Computed values

We ran HSE06 on r2SCAN geometries on interstitial titanium atom at a 90° Shockley partial dislocation in germanium (#227) (Burgers vector 1/6⟨112⟩, line along ⟨110⟩, glide plane (111), core structure: glide set, with the double-period reconstruction, one defect per 16.1 Å of line) (remark: not checked against measurements; an electronic state is unsure) and found that its most stable charge state at the dislocation core with the Fermi level at mid-gap is 0.00 e, its thermodynamically stable defect charge state in bulk, midgap Fermi level is 1 e, its charge transition level ε(+1/0) at the dislocation core, relative to the bulk VBM is 0.10 eV and its bulk defect level (+2/+1) above E$_{v}$ is 0.18 eV.
When interstitial He at the Si core of the basal 90° Shockley partial in SiC (P63mc) (4H polytype, Burgers vector 1/3⟨1-100⟩, line along ⟨11-20⟩, glide plane (0001), core structure: glide set, with the single-period reconstruction, one defect per 12.3 Å of line) is calculated with HSE06 on r2SCAN geometries (remark: not checked against measurements), the most stable charge state at the dislocation core with the Fermi level at mid-gap is 0.00 e and the thermodynamically stable defect charge state in bulk, midgap Fermi level is 0.00 e.
We ran HSE06 on r2SCAN geometries on vacancy-type Frank partial with interstitial Fe at its core, in elemental silicon (#227) (Burgers vector 1/3⟨111⟩, line along ⟨110⟩, fault plane (111), core structure: 5/7 ring, with every atom fourfold, one defect per 15.4 Å of line) (remark: not checked against measurements) and found that its most stable charge state at the dislocation core with the Fermi level at mid-gap is 1 e, its thermodynamically stable defect charge state in bulk, midgap Fermi level is 1 e, its charge transition level ε(+1/0) at the dislocation core, relative to the bulk VBM is 0.59 eV and its bulk defect level (+1/0) above E$_{v}$ is 0.75 eV.